Simulation summary

Co₂Pd₂Ni₃(110) slab (Imm2, #44), 10.4 Å film
functional: r²SCAN+rVV10
work function Φ: 4.9 eV

HfZrAg(110) slab (P4/mmm, #123), 6.8 Å film
functional: LDA
work function Φ: 3.5 eV